First-principles data

At the DFT (PBEsol) level, CsMnBiCl6 (space group P312) shows a V/N of 34 A^3/atom.